{"formula": "NaAgSnS3", "sg": "Cc", "xc": "a learned potential", "relative energy of the lowest competing CSP structure (this crystal = 0, both MLIP-relaxed) [meV atom⁻¹]": -42}